First-principles data

Within PET-MAD-S 1.6+D3(BJ) (machine-learned potential), Cd2ZnO3 (Cc) (remark: without LO-TO splitting) is found to have a maximum zone-center phonon frequency (no LO-TO splitting) of 534 cm-1.

Within PET-MAD-S 1.6 (machine-learned potential), Li₂RaPbSe₄ (I4̄2m) (remark: without LO-TO splitting) is found to have a maximum zone-center phonon frequency (no LO-TO splitting) of 267 cm-1.

Y₂NBi (P4/nmm) was studied in r2SCAN (remark: without LO-TO splitting), where its maximum zone-center phonon frequency (no LO-TO splitting) equals 505 cm-1.

RuN₂ (Pnnm) was studied in HSEsol (remark: without LO-TO splitting), where its maximum zone-center phonon frequency (no LO-TO splitting) equals 1095 cm-1.